Computed values

Within r²SCAN, B2NP (R3m) is found to have a computed Eg of 0.5 eV.
LuO3Y (P3m1) was studied in HSE06@PBE, where its computed Eg equals 6.0 eV.
Y2TaNbO8 (P2) (1 + 1 superlattice) was studied in WC, where its computed Eg equals 3.5 eV.
Within HSE06, a sheet of In2TeSe is found to have a computed Eg of 1.9 eV.